Simulation summary

compound	symmetry	system	functional	remark	result
the reaction C2* → 2 C* on Si-terminated PtSi(011) (axes b < a < c)	-	-	rev-vdW-DF2	not checked against measurements	Δ_rE for separately adsorbed species 1.72 eV
fluorine interstitial (F_i) in a-In-Ga-Zn-O with In:Ga:Zn = 2:2:1	-	fluoride site in the -1 state, cation–F distances 2.19 Å (In), 2.21 Å (Ga), 2.21 Å (In), E_F at the CB edge, vs. ½F2	DD-PBE0	a learned potential made the glass; not checked against measurements; one site in one model	defect formation energy E^f[X^q] for q = -1 -3.49 eV
hexagonal zirconium monophosphide	P63/mmc	-	rev-vdW-DF2	-	energy change on transforming this structure into a Fm-3m polymorph 0.043 eV per atom
InGaZnO4 in the amorphous state	-	In atom (bonded to 6 O; 3.58 Å from the defect) at an O vacancy holding one H (charge +1; as H on metal; the missing O was bonded to 1 In, 2 Ga and 1 Zn; nearest metals Zn at 2.0 Å, Ga at 2.2 Å, In at 2.3 Å, Zn at 3.3 Å and Ga at 3.4 Å)	HSE06 on r2SCAN geometries	such values missed their lab check, which had only other elements; a learned potential made the glass; includes a lasting rearrangement of the glass	¹¹⁵In nuclear quadrupole coupling constant (C_Q) -239 MHz
amorphous SiO2 with 4.1 OH per nm²	-	reaction O-H* + RuO4 → O-RuO3(OH)* at a full inhibitor layer of butylphosphonic acid (bound by BuPO3H2 + OH* → PC4H10O3* + H2O; 3.4 per nm²), less one molecule per cell,, 1.45 nm² cell, gas at 10 Pa	transition-state theory on HSE06-D3(BJ)//r2SCAN+rVV10	not checked against measurements; an unconfirmed saddle; one patch of a glass that a learned potential made; the slab has a lower form; with estimated vibrations	lg(k/s⁻¹) for the reaction starting from the adsorbed state, 250 °C -2.9
TaCl5 adsorbed on bare Mo(110)	-	coverage 0.89 per nm², intact	vdW-DF2	the same calculation in r2SCAN+rVV10 missed its lab check; at best metastable, as a reacted form is lower in r2SCAN+rVV10	adsorption energy, negative when adsorption is favourable -2.67 eV
bare Ru(0001) surface	-	O atom (bonded to C and Hf, and to Ru of the surface; one of 3 alike) of intact adsorbed Hf(OMe)4, coverage = 0.99/nm2	PBEsol ΔSCF on r2SCAN+rVV10 geometries	its lab check passed, but had no case like this	O 1s core-level binding energy relative to E_F (calibrated against one experimental peak) 531.26 eV
zinc blende gallium arsenide	F-43m	Va_Ga-H_i, charge 0, spin 1, about Cs symmetry, nucleus: As with 3 Ga at 2.44 to 2.47 Å, 3.68 Å from the atom with the most spin	r2SCAN on HSE06 geometries	the ground state is unsure; the isotropic part lacks core polarization; in a test radical the isotropic part was over 25% off the all-electron value	Fermi contact hyperfine constant of ⁷⁵As 185 MHz; ⁷⁵As anisotropic hyperfine constant b (A∥ = a + 2b) 32.3 MHz
extra carbon atom in an interstitial position near the SiO2/SiC(1-100) boundary (4H polytype)	-	0.9 Å into the 4H-SiC from interface 1, bonded to 3 C at charge +2, bonded to 3 C + 1 Si at charge -4, Fermi level at the VBM of 4H-SiC, against graphite	HISS	one site in one model; includes a wider rearrangement of the stack; the defect moves or rebonds away from this site; not checked against measurements	E^f (q = +1) 1.72 eV; E^f (q = 0) 3.73 eV; E^f (q = -1) 7.01 eV
the aqueous cleavage of the Si-Si bond of SiH2-Si on an edge of a ten-atom cage cut from silicon and capped with H, as on a (100) face (a cluster model of silicon) by F⁻	-	3 further explicit waters, etchant at 1 mol/L, direct path with no adduct	r2SCAN-D4/SMD//B3LYP-D4	this method missed its lab check; the change with temperature is unreliable	log10 of the Eyring rate constant per bond (s⁻¹) at 80 °C and 1 M etchant -2.4
monoclinic hafnium oxide	P21/c	Va_O-Va_O, lowest-energy configuration for each charge state	r2SCAN	the supercell may bias an open shell's anisotropy; not checked against measurements	change in formation energy per unit tensile biaxial strain in the (001) plane for charge state -1 with the Fermi level at the valence band maximum -21 meV/%; formation energy change per unit tensile strain under [100] uniaxial stress, q = -1, E_F at the valence band maximum -56 meV/%
Nb	Im-3m	O migration by the interstitial mechanism	r2SCAN + harmonic transition-state theory	this method missed its lab check on diffusivities	log10 diffusivity (m²/s, T = 100 °C) -22.0; log10 diffusivity (m²/s, T = 400 °C) -15.2; log10 diffusivity (m²/s, T = 800 °C) -12.1; activation energy for diffusion from the Arrhenius slope at 400 °C 1.13 eV; log₁₀ of the diffusivity prefactor in m²/s at 400 °C -6.8
gaseous MgFCl	-	name: chlorofluoromagnesium	ωB97M-V//ωB97X-D3(BJ)	-	VIE 11.87 eV
monoclinic zirconia	-	O_i defect, lowest-energy configuration for each charge state	HSE06	not checked against measurements	Ω_rel at q = 0 3.1 Å3; strain derivative of the formation energy in charge state 0 under tensile biaxial strain in the (001) plane -41 meV/%; dE_f/dε (uniaxial stress ∥ [100], tensile ε > 0, q = 0) -5 meV/%
In-Ga-O in the amorphous phase (In:Ga at. ratio 1:1)	-	In atom (bonded to 6 O; to 5 O without the defect; 2.75 Å from the defect) at an O vacancy holding two H (charge +2; as one H on metal and a hydroxyl; the missing O was bonded to 2 In and 1 Ga; nearest metals Ga at 1.9 Å, In at 2.3 Å, In at 2.3 Å, Ga at 3.6 Å and In at 3.7 Å)	r2SCAN	not checked against measurements; a learned potential made the glass; without the cell's charged background, about 0.2 eV higher per unit of positive charge; with the core hole its sign may differ	initial-state indium 1s core-electron binding energy minus its mean value in the film without defects 0.50 eV; initial-state indium 1s core-electron binding energy minus that of the same atom without the defect 0.53 eV
two-atom system of uncharged N and Tl in free space	-	zero of energy at infinitely separated atoms, lowest electronic state obtained	scalar-relativistic PBE0	not checked against measurements; lacks spin-orbit coupling, which matters here	interaction potential at an internuclear distance of 0.8 Å 171.6 eV; interaction potential at an internuclear distance of 0.9 Å 104.7 eV; interaction potential at an internuclear distance of 1 Å 64.43 eV; interaction potential at an internuclear distance of 1.1 Å 39.50 eV; interaction potential at an internuclear distance of 1.2 Å 23.85 eV; interaction potential at an internuclear distance of 1.3 Å 14.04 eV
bare Ir(111) surface	-	surface Ir atom (bonded to 9 Ir, and to N of the adsorbate; 0.2 Å above the adsorbate-free surface's top heavy atom) beside reacted ZrCp(NMe2)3 (split into C9H17N2Zr (on Ir) and C2H6N (on Ir)), coverage = 0.98/nm2	r2SCAN+rVV10	other products may be lower	minimum Ir–Ir bond length 2.70 Å; Ir-Ir bond length (max) 2.82 Å; Ir–N bond length to the adsorbate 1.97 Å
an adlayer of CH3 on Al-terminated θ-CuAl2(001)	-	1.46 nm² cell	r2SCAN+rVV10//rev-vdW-DF2	not checked against measurements; the surface itself rearranges	average adsorption energy per adsorbate at a coverage of 4.1 nm⁻² (negative if bound) -2.14 eV; average adsorption energy per adsorbate at a coverage of 6.8 nm⁻² (negative if bound) -2.11 eV; average adsorption energy per adsorbate at a coverage of 8.9 nm⁻² (negative if bound) -1.99 eV
amorphous mixed oxide of indium, gallium and zinc in the atomic proportions 2:1:1	-	O atom (bonded to 3 In; to 4 In without the defect; 2.53 Å from the defect) at interstitial H (charge -1; as a hydroxyl; nearest metals Ga at 2.5 Å, Ga at 2.6 Å, In at 2.7 Å, In at 2.7 Å and In at 2.8 Å)	r2SCAN	such values missed their lab check; a learned potential made the glass; metals trap two of the electrons, and in HSE06 such forms are almost never as stable as charge +1; includes a lasting rearrangement of the glass; the sign means little, as η is near 1	oxygen-17 quadrupolar coupling C_Q 4.23 MHz; quadrupolar asymmetry parameter η_Q 0.92
Cl/Si0.5Ge0.5(100)-(2×1) (two Cl per dimer, one on each atom)	-	reaction Cl* + Ge2H6 → H* + GeH2(GeH3)Cl, 1.22 nm² supercell, gas pressure 10 Pa	transition-state theory on r2SCAN+rVV10	this method missed its lab check on sticking probabilities; a lower path may exist; a lower, reacted state exists; one random arrangement of the alloy	Arrhenius activation energy of the reaction from the adsorbed state at 250 °C 1.39 eV; log₁₀ of the Arrhenius prefactor for the surface reaction starting from the adsorbed state, in s⁻¹, at 250 °C 11.6; lg(k/s⁻¹) for the reaction starting from the adsorbed state, 250 °C -1.8; log10 of the rate constant of the reverse reaction in s⁻¹ at 250 °C 2.4; log10 of the reactive sticking coefficient at 250 °C -15.8
diamond cubic Si	Fd-3m	Se on Si's site, charge +1, 1 unpaired electron, no free-carrier scattering	r2SCAN + T-matrix and Boltzmann transport	this method missed its lab check on dopants that give free carriers; leaves out scattering by the defect's spin or reorientation; rough, as it's largely extrapolated to long waves	κ_lat(300 K) at a defect concentration of 1×10²¹ cm⁻³ 25.8 W m⁻¹ K⁻¹
gas-phase dissociative ionization e⁻ + MoCl(NCMe) → MoCl + MeCN⁺ + 2 e⁻	-	NCMe: acetonitrile	CCSD(T)//ωB97X-D3(BJ)	not checked against measurements; a ground state's spin is unsure	thermodynamic energy threshold E_thr at 0 K 13.56 eV
two-atom system of uncharged Ar and Br in free space	-	energies in the center-of-mass system, collision at zero impact parameter, lowest state found	scalar-relativistic Hartree-Fock	not checked against measurements	r_min at 1000 eV 0.533 Å; r_min at 3000 eV 0.3582 Å
amorphous TiO2 with 4.1 OH per 100 Å² of surface	-	reaction O-H* + Hf(NMe2)4 → O-Hf(NMe2)3* + HNMe2 (Hf(NMe2)4 = tetrakis(dimethylamido)hafnium) at a full inhibitor layer of aniline (bound by aniline + OH* → C6H6N* + H2O; 2.7 per nm²), supercell area of 1.46 nm²	r2SCAN+rVV10	one patch of a glass that a learned potential made	q_Bader of the reacting O atom at the transition state -1.20 e; q_Bader of the reacting H atom at the transition state 0.57 e; q_Bader of the reacting Hf atom at the transition state 2.52 e; q_Bader of the reacting N atom at the transition state -1.25 e